Computed values

slab model of the monoclinic HfO<sub>2</sub> (-101) surface (P21/c, free-standing, 8 cation layers), with 2 × (O replaced by 2 F) on each face per 35 Å² cell
functional: r2SCAN on r2SCAN+rVV10 geometries
remark: not checked against measurements
E<sub>surf</sub> (mean of both faces, relative to the crystal and free HF and H2O at 0 K): -0.5 J m-2
formation energy relative to bulk monoclinic P21/c and gas-phase HF and H<sub>2</sub>O at 0 K: -143.8 meV per cation
surface reaction energy for HF on the bare film, per O swapped for 2 F with H<sub>2</sub>O eliminated (negative if downhill): -2.324 eV
absolute difference in E<sub>vac</sub> between the top and bottom surfaces: 0.00 eV

diamond cubic Si [Fd-3m], interstitial Y, charge +1, spin 1, about C3v symmetry, nucleus: Y with 10 Si at 2.56 to 2.87 Å, part of the defect and with the most spin
functional: r2SCAN on HSE06 geometries
remark: the ground state is unsure
Voronoi atomic spin population ρ: 0.305 electrons

Na adatom on free-standing monolayer black phosphorus
functional: HSE06 hybrid DFT
remark: depends on the cell's size; not checked against measurements
E<sub>f</sub>(q = 0), μ_Na = μ(bcc Na): -0.14 eV

amorphous SiO<sub>2</sub> surface carrying 4.1 × 10¹⁴ OH/cm², band of the Si-O stretch of OH bonded to Si (mixed with the motion of the slab's own bonds; the higher in wavenumber of 2 such; one mode per cell) at the reacting site before the step O-H* + SiH2I2 → O-SiH2I* + HI, 1.5 nm² cell
functional: rev-vdW-DF2
remark: such values missed their lab check in r2SCAN+rVV10; one small patch, and a learned potential made the glass
harmonic vibrational frequency: 933 1/cm

low-density a-InGaZnO<sub>4</sub> model with ρ = 5.24 g·cm⁻³, Zn atom (bonded to 4 O at 1.85 to 2.15 Å), defect-free, quenched sample 4
functional: r2SCAN with semicore states
remark: such values missed their lab check; a learned potential made the glass
⁶⁷Zn quadrupole coupling C_Q (eQV_zz/h): -34.5 MHz

Ir on Ta's site in amorphous Ta4N5, mean over sites
functional: PBEsol on r2SCAN geometries
remark: not checked against measurements; a learned potential made the glass
E<sub>sub</sub> (vs. bulk Ir and bulk Ta): 2.62 eV

aqueous cleavage of the Si-O bond of SiF3-OSiH3 (a cluster model of SiO2) by water (helped by NH4⁺), 3 further explicit waters, etchant at 1 mol/L, associative path
functional: ωB97M-V/SMD//B3LYP-D4
remark: this method missed its lab check; the change with temperature is unreliable
ΔG‡(80 °C, largest rise from reactants or any earlier minimum): 54.2 kJ/mol
log₁₀(k<sub>TST</sub>/s⁻¹) per bond (80 °C, [etchant] = 1 M): 4.9

the aqueous oxidation of the Ge-H bond of Ge(SiH3)3-H (a cluster model of SiGe) by HO2⁻, 3 further explicit waters, etchant at 1 mol/L, one-step oxidation
functional: ωB97M-V/SMD//B3LYP-D4
remark: this method missed its lab check
complexation free energy at 25 °C (reactant complex minus separated reactants): 23.7 kJ/mol
Gibbs free energy of the product complex relative to the separated reactants at 25 °C: -325.4 kJ/mol

neutral Si atom interacting with a neutral Rb atom in vacuum, lowest electronic state found, head-on collision, by centre-of-mass energy
functional: scalar-relativistic CCSD(T)
remark: not checked against measurements
closest-approach distance at 1 eV: 2.269 angstrom
closest-approach distance at 3 eV: 2.014 angstrom
closest-approach distance at 10 eV: 1.656 angstrom
closest-approach distance at 30 eV: 1.352 angstrom
closest-approach distance at 100 eV: 1.033 angstrom
closest-approach distance at 300 eV: 0.744 angstrom

the Σ3 (110) twist grain boundary in rock-salt MgO
functional: r2SCAN meta-GGA
remark: not checked against measurements
grain-boundary energy, γ<sub>GB</sub>: 2.531 J m-2
GB excess volume per unit area: 0.97 angstrom

silyl-transfer reaction Al(C<sub>2</sub>H<sub>5</sub>)<sub>3</sub> + SiH<sub>4</sub> → Al(C<sub>2</sub>H<sub>5</sub>)<sub>2</sub>(SiH<sub>3</sub>) + C<sub>2</sub>H<sub>6</sub> in the gas phase
functional: PBE0-D3(BJ)//ωB97X-D3(BJ)
remark: not checked against measurements
enthalpy of reaction at 298 K: -23.5 kJ/mol

β-Si<sub>3</sub>N<sub>4</sub>(0001) surface with 6.0 OH/nm² and 6.0 NH/nm², ordered monolayer of the silanetriol C6H8O3Si (O-H* + R-Si(OH)3 → O-Si(OH)2R* + H2O, R = phenyl)
functional: r2SCAN+rVV10 on rev-vdW-DF2 geometries
remark: not checked against measurements; the silanes aren't cross-linked; a small difference, which magnifies errors
reaction energy per additional molecule as coverage goes from 2.00 to 4.00 nm⁻² (negative if favourable): -0.7 eV

Ag1 Lu1 Pb1 [P-62m], r2SCAN structure
functional: r2SCAN+SOC
ρ₀λ product along a (constant mean free path approximation): 136 ×10⁻¹⁶ Ω m²
c-axis ρ₀λ figure of merit in the constant-mean-free-path approximation: 63.4 ×10⁻¹⁶ Ω m²
product of bulk resistivity and electron mean free path ρ<sub>0λ</sub> (constant λ, conductivity averaged over directions): 98.3 ×10⁻¹⁶ Ω m²

gas-phase reaction GaH2(OtBu) → GaH(OtBu) + H
functional: a collision-limit estimate on PBE0-D3(BJ)
remark: not checked against measurements
common logarithm of an upper bound on the high-pressure-limit rate constant in s⁻¹ at 200 °C: -17.9
common logarithm of an upper bound on the high-pressure-limit rate constant in s⁻¹ at 300 °C: -11.9
common logarithm of an upper bound on the high-pressure-limit rate constant in s⁻¹ at 400 °C: -7.6

fluorine-terminated m-ZrO<sub>2</sub>(-111) with a F surface density of 18.0 nm⁻², ligand transfer F* + HBr → Br* + HF, which hands Br to a top Zr atom (originally bonded to 5 F and 3 O), 1.33 nm² cell
functional: rev-vdW-DF2//r2SCAN+rVV10
remark: r2SCAN+rVV10 missed its lab check on barriers; a higher saddle may lie on the way; no saddle was found; the ligand ends on another atom; the starting site has a lower form; the surface is metastable, as it has a lower form
highest overall barrier between any state and a later state, with the desorption step counted: 0.64 eV

ZrO<sub>2</sub> (polar orthorhombic, No. 29) doped with La and Ta on 6.25% and 6.25% of the cation sites respectively, (001) film at -2% biaxial strain, one quasi-random Zr28La2Ta2O64 cell, single domain, axis 1 the long one and 3 along the polarization as counted from fluorite
functional: r2SCAN meta-GGA
remark: not checked against measurements
elastic stiffness C<sub>11</sub>: 402 GPa
elastic stiffness C<sub>22</sub>: 388 GPa
elastic stiffness C<sub>33</sub>: 391 GPa
elastic stiffness C<sub>23</sub>: 149 GPa
elastic stiffness C<sub>13</sub>: 132 GPa
elastic stiffness C<sub>12</sub>: 180 GPa

the gas-phase dissociative electron attachment e⁻ + AlH3(NEtMe2) → AlH2(NEtMe2) + H⁻
functional: ωB97M-V//ωB97X-D3(BJ)
remark: not checked against measurements
thermodynamic threshold energy at 0 K: 3.10 eV

bixbyite In<sub>2</sub>O<sub>3</sub>, indium-site chromium (Cr<sub>In</sub>), in its lowest form at each charge
functional: r2SCAN meta-GGA
remark: the supercell may bias an open shell's anisotropy; not checked against measurements
(dE_f/dε_∥)_min over orientations, (001) biaxial strain, tension positive, q = +2, E<sub>F</sub> = E<sub>VBM</sub>: 53 meV/%
upper bound over defect orientations of the formation energy change per unit tensile biaxial strain in the (001) plane, charge +2, Fermi level at VBM: 83 meV/%
lowest slope of formation energy vs. tensile strain among defect orientations, uniaxial stress along [110], charge +2, Fermi level at the valence band maximum: 5 meV/%
maximum strain derivative of the defect formation energy over orientations, uniaxial tension along [110], charge state +2, Fermi level at the VBM: 31 meV/%

Si at the Σ13 (31-40)[0001] symmetric tilt grain boundary in hcp Ru, substituting for Ru 0.7 Å from the boundary plane, one solute atom per 0.83 nm²
functional: r2SCAN meta-GGA
remark: this method missed its lab check
E<sub>seg</sub> vs. substitutional solute in bulk Ru (E<sub>seg</sub> < 0: segregation favored): -0.66 eV

Si<sub>3</sub>H<sub>8</sub> on Si-terminated hexagonal MoSi<sub>2</sub>(10-11)
functional: r2SCAN+rVV10//rev-vdW-DF2
remark: the same calculation in rev-vdW-DF2 missed its lab check on binding energies
harmonic Gibbs free energy of adsorption at 10 Pa and 200 °C: 0.72 eV
harmonic Gibbs free energy of adsorption at 10 Pa and 300 °C: 0.96 eV
harmonic Gibbs free energy of adsorption at 10 Pa and 400 °C: 1.20 eV

polar orthorhombic (Pca21) Hf0.5Zr0.5O2 with C on 3.12% of the cation sites, stress-free, one quasi-random Zr16Hf15CO64 cell, uniform polarization reversal with the polar and spacer layers swapping roles
functional: r2SCAN+rVV10
remark: this method missed its lab check; real films switch at far lower fields
forward intrinsic coercive field (maximum-slope estimate from the switching path): 13.4 MV/cm
intrinsic switching field from the maximum slope of the energy path, backward: 7.8 MV/cm

neutral Ca atom interacting with a neutral Co atom in vacuum, lowest electronic state found, spin-unrestricted
functional: scalar-relativistic r2SCAN
difference between the numbers of majority- and minority-spin electrons at 1.1 Å: 1
difference between the numbers of majority- and minority-spin electrons at 1.2 Å: 1
difference between the numbers of majority- and minority-spin electrons at 1.3 Å: 1
difference between the numbers of majority- and minority-spin electrons at 1.4 Å: 1
difference between the numbers of majority- and minority-spin electrons at 1.5 Å: 1
difference between the numbers of majority- and minority-spin electrons at 1.6 Å: 1

the reaction CH3C(CH2)CH2* → CH3C(CH)CH2* + H* on Al/Ni-terminated NiAl(110)
functional: rev-vdW-DF2
remark: this method missed its lab check
reaction barrier measured from the adsorbed reactant: 0.79 eV

the gas-phase reaction ZrCl3(NC4H8) → ZrCl3 + NC4H8, NC4H8: pyrrolidino
functional: a collision-limit estimate on ωB97M(2)//PBE0-D3(BJ)
remark: not checked against measurements
common logarithm of an upper bound on the high-pressure-limit rate constant in s⁻¹ at 200 °C: -22.8
common logarithm of an upper bound on the high-pressure-limit rate constant in s⁻¹ at 300 °C: -15.5
common logarithm of an upper bound on the high-pressure-limit rate constant in s⁻¹ at 400 °C: -10.4